Calculated properties

formula; case; method; remark; shortest Zr–O bond length [Å]; max. Zr-O bond distance [Å]; surface–adsorbate Zr–Cl bond length [Å]
bare monoclinic ZrO2(-111); "surface Zr atom (bonded to 6 O, and to Cl of the adsorbate; 1.4 Å below the adsorbate-free surface's top heavy atom) beside intact adsorbed SiH2Cl2, coverage 0.75 per nm²"; r²SCAN+rVV10; at best metastable, as a reacted form is lower; 2.10; 2.18; 2.86